Crystal & Case & Theory & Remark & Stable charge state across the 4H-SiC band gap [e] \\
\hline
extra Br atom at the dangling bond of a C atom bound to three Si atoms near the interface of SiO$_{2}$ on the (0001) and (000-1) faces of 4H-SiC & 0.9 Å from the SiO$_{2}$/4H-SiC(000-1) C-face interface (interface 2), on the 4H-SiC side & r2SCAN & one site in one model; shallow levels aren't counted; a lower structure may be missing; its depth differs with its charge & 0.00 \\